the reaction Al(CH3)2(Cp)* → Al(CH3)(Cp)* + CH3* on Al-terminated θ-CuAl2(001); r2SCAN+rVV10//rev-vdW-DF2 (remark: the same calculation in rev-vdW-DF2 missed its lab check; an adsorbate's ring lies on the surface, and has nearly left its metal); activation barrier from the adsorbed reactant: 0.21 eV
Pca2_1 ZrO2 (011) slab in vacuum (8 cation layers), polar direction c, strained -3% along both in-plane directions, no surface passivation; r2SCAN+rVV10 (remark: not checked against measurements; it may have no barrier to the lower form; only metastable; the k-mesh can miss a band edge); electron affinity (from the bulk band edge, polarization's positive face): 2.03 eV; electron affinity (from the bulk band edge, polarization's negative face): 3.31 eV